Simulation summary

melt-quenched amorphous InGaZnO₄ (quench rate 3 K/ps), Zn atom (bonded to 4 O; 3.22 Å from the defect) at an O vacancy holding one H (charge -1; as H on metal; the missing O was bonded to 2 In and 1 Ga; nearest metals Ga at 1.5 Å, In at 1.8 Å, In at 2.3 Å, Zn at 3.1 Å and Zn at 3.2 Å) by LAK on r2SCAN geometries (remark: such values missed their lab check; a learned potential made the glass; it may ionize in a larger cell; metals trap two of the electrons, and in HSE06 such forms are almost never as stable as charge +1) => ⁶⁷Zn quadrupolar coupling constant C_Q 43.8 MHz